LAK on r2SCAN geometries gives an In atom (bonded to 5 O; 2.83 Å from the defect) at interstitial H (charge +1; as a hydroxyl; nearest metals Ga at 2.5 Å, In at 2.8 Å, In at 2.9 Å, In at 3.0 Å and In at 3.0 Å) in amorphous InGaZnO4 of low density (4.75 g/cm³) (remark: such values missed their lab check, which had only other elements; a learned potential made the glass; includes a lasting rearrangement of the glass) a quadrupole coupling C_Q of ¹¹⁵In of 434 MHz.